Computed values

Crystal; Symmetry; Functional; Result
monoclinic NiRuSi₂; P2₁; r²SCAN; "Ni-site Vzz 1.96 ×10²¹ V/m²; electric field gradient asymmetry η at the nickel nucleus 0.11; absolute value of eQV_zz/h at the nickel nucleus 7.66 MHz; max. NQR freq. (Ni) 3.84 MHz; Ru-site Vzz -1.77 ×10²¹ V/m²; electric field gradient asymmetry η at the ruthenium nucleus 0.65"
Sr2Ag4Zn5; Fmmm; r²SCAN; "Sr-site Vzz 5.50 ×10²¹ V/m²; electric field gradient asymmetry η at the strontium nucleus 0.05; absolute value of eQV_zz/h at the strontium nucleus 40.6 MHz; max. NQR freq. (Sr) 6.76 MHz; Ag-site Vzz -6.46 ×10²¹ V/m²; electric field gradient asymmetry η at the silver nucleus 0.26"
La6As2Se3S; C2/m; r2SCAN+rVV10; "As-site Vzz 0.82 ×10²¹ V/m²; electric field gradient asymmetry η at the arsenic nucleus 0.60; absolute value of eQV_zz/h at the arsenic nucleus 6.20 MHz; max. NQR freq. (As) 3.28 MHz; S-site Vzz -0.67 ×10²¹ V/m²; electric field gradient asymmetry η at the sulfur nucleus 0.32"
α-Cs₂CdI₄; -; r2SCAN+rVV10; "Cd-site Vzz -1.72 ×10²¹ V/m²; electric field gradient asymmetry η at the cadmium nucleus 0.81"
monoclinic DyWO₄Cl; C2/m; r²SCAN; "W-site Vzz 18.5 ×10²¹ V/m²; electric field gradient asymmetry η at the tungsten nucleus 0.20; Cl-site Vzz 3.84 ×10²¹ V/m²; electric field gradient asymmetry η at the chlorine nucleus 0.43; absolute value of eQV_zz/h at the chlorine nucleus 7.58 MHz; max. NQR freq. (Cl) 3.90 MHz"
orthorhombic Sr₃Ga₂Ge₂; Immm; r²SCAN; "Ga-site Vzz -2.73 ×10²¹ V/m²; electric field gradient asymmetry η at the gallium nucleus 0.16; absolute value of eQV_zz/h at the gallium nucleus 11.3 MHz; max. NQR freq. (Ga) 5.67 MHz; Ge-site Vzz -5.29 ×10²¹ V/m²; electric field gradient asymmetry η at the germanium nucleus 0.68"
IF7; Aea2; r2SCAN+rVV10; "I-site Vzz 5.42 ×10²¹ V/m²; electric field gradient asymmetry η at the iodine nucleus 0.18; absolute value of eQV_zz/h at the iodine nucleus 90.2 MHz; max. NQR freq. (I) 26.9 MHz"
Cu7AlSe8; C2; r²SCAN; "Al-site Vzz 0.11 ×10²¹ V/m²; electric field gradient asymmetry η at the aluminum nucleus 0.02; absolute value of eQV_zz/h at the aluminum nucleus 0.404 MHz; max. NQR freq. (Al) 0.121 MHz"
ilmenite-type MnSnO3; R-3; r2SCAN+U; "O-site Vzz -5.91 ×10²¹ V/m²; electric field gradient asymmetry η at the oxygen nucleus 0.61; absolute value of eQV_zz/h at the oxygen nucleus 3.66 MHz; max. NQR freq. (O) 1.03 MHz"
orthorhombic Mn₃Ni₂Pt₃; Immm; r²SCAN; "Ni-site Vzz -1.52 ×10²¹ V/m²; electric field gradient asymmetry η at the nickel nucleus 0.55; absolute value of eQV_zz/h at the nickel nucleus 5.94 MHz; max. NQR freq. (Ni) 3.12 MHz"
hexagonal KLiBeF₄; P6₃; r²SCAN; "K-site Vzz -1.85 ×10²¹ V/m²; electric field gradient asymmetry η at the potassium nucleus 0.00; absolute value of eQV_zz/h at the potassium nucleus 2.70 MHz; max. NQR freq. (K) 1.35 MHz; Li-site Vzz 0.054 ×10²¹ V/m²; electric field gradient asymmetry η at the lithium nucleus 0.00"
CoU2S5; C2/c; r²SCAN; "Co-site Vzz -1.64 ×10²¹ V/m²; electric field gradient asymmetry η at the cobalt nucleus 0.40; absolute value of eQV_zz/h at the cobalt nucleus 16.7 MHz; max. NQR freq. (Co) 3.52 MHz"
Mn2AgAu6; C2/m; r²SCAN; "Mn-site Vzz 1.11 ×10²¹ V/m²; electric field gradient asymmetry η at the manganese nucleus 0.17; absolute value of eQV_zz/h at the manganese nucleus 8.89 MHz; max. NQR freq. (Mn) 2.65 MHz; Ag-site Vzz -4.67 ×10²¹ V/m²; electric field gradient asymmetry η at the silver nucleus 0.48"
Sr2ZrTe4; Pbam; r2SCAN+rVV10; "Sr-site Vzz 3.66 ×10²¹ V/m²; electric field gradient asymmetry η at the strontium nucleus 0.87; absolute value of eQV_zz/h at the strontium nucleus 27.0 MHz; max. NQR freq. (Sr) 4.21 MHz; Zr-site Vzz -6.54 ×10²¹ V/m²; electric field gradient asymmetry η at the zirconium nucleus 0.02"
monoclinic Y₂Ta₂C₃; C2/m; r²SCAN; "Y-site Vzz -6.63 ×10²¹ V/m²; electric field gradient asymmetry η at the yttrium nucleus 0.59; Ta-site Vzz -22.8 ×10²¹ V/m²; electric field gradient asymmetry η at the tantalum nucleus 0.69; absolute value of eQV_zz/h at the tantalum nucleus 1745 MHz; max. NQR freq. (Ta) 355 MHz"
Zr2Ni9Cu; P4/mmm; r²SCAN; "Cu-site Vzz 0.44 ×10²¹ V/m²; electric field gradient asymmetry η at the copper nucleus 0.00; absolute value of eQV_zz/h at the copper nucleus 2.35 MHz; max. NQR freq. (Cu) 1.17 MHz"
cubic LiGaCr₄Se₈; F4̄3m; r²SCAN; "Li-site Vzz 0.00 ×10²¹ V/m²; Ga-site Vzz 0.00 ×10²¹ V/m²; Cr-site Vzz -0.93 ×10²¹ V/m²; electric field gradient asymmetry η at the chromium nucleus 0.00; absolute value of eQV_zz/h at the chromium nucleus 3.37 MHz; max. NQR freq. (Cr) 1.69 MHz"
monoclinic TlSbSiSe₄; P2₁/m; r2SCAN+rVV10; "Si-site Vzz -1.58 ×10²¹ V/m²; electric field gradient asymmetry η at the silicon nucleus 0.30"
tetragonal TiTaMnCo; P4mm; r²SCAN; "Co-site Vzz -1.36 ×10²¹ V/m²; electric field gradient asymmetry η at the cobalt nucleus 0.00; absolute value of eQV_zz/h at the cobalt nucleus 13.8 MHz; max. NQR freq. (Co) 2.95 MHz"
triclinic RbTlGeO₃; P1̄; r²SCAN; "Rb-site Vzz 4.05 ×10²¹ V/m²; electric field gradient asymmetry η at the rubidium nucleus 0.74; absolute value of eQV_zz/h at the rubidium nucleus 13.1 MHz; max. NQR freq. (Rb) 7.10 MHz; Tl-site Vzz -15.7 ×10²¹ V/m²; electric field gradient asymmetry η at the thallium nucleus 0.41"
trigonal CaMg₂OsH₈; P3̄m1; r²SCAN; "Ca-site Vzz -3.63 ×10²¹ V/m²; electric field gradient asymmetry η at the calcium nucleus 0.00; absolute value of eQV_zz/h at the calcium nucleus 3.58 MHz; max. NQR freq. (Ca) 0.768 MHz; Mg-site Vzz -0.60 ×10²¹ V/m²; electric field gradient asymmetry η at the magnesium nucleus 0.00"
trigonal Sr₂RhGa₆; P3̄m1; r²SCAN; "Sr-site Vzz 1.93 ×10²¹ V/m²; electric field gradient asymmetry η at the strontium nucleus 0.00; absolute value of eQV_zz/h at the strontium nucleus 14.2 MHz; max. NQR freq. (Sr) 2.37 MHz; Rh-site Vzz -2.06 ×10²¹ V/m²; electric field gradient asymmetry η at the rhodium nucleus 0.00"
triclinic CsTiSeS₂; P1̄; r2SCAN+rVV10; "Cs-site Vzz 4.74 ×10²¹ V/m²; electric field gradient asymmetry η at the cesium nucleus 0.64; absolute value of eQV_zz/h at the cesium nucleus 0.393 MHz; max. NQR freq. (Cs) 0.081 MHz; Ti-site Vzz -2.28 ×10²¹ V/m²; electric field gradient asymmetry η at the titanium nucleus 0.87"
orthorhombic MnSiON; Pca2₁; r²SCAN; "Mn-site Vzz 5.50 ×10²¹ V/m²; electric field gradient asymmetry η at the manganese nucleus 0.64; absolute value of eQV_zz/h at the manganese nucleus 43.8 MHz; max. NQR freq. (Mn) 12.3 MHz; Si-site Vzz 3.71 ×10²¹ V/m²; electric field gradient asymmetry η at the silicon nucleus 0.26"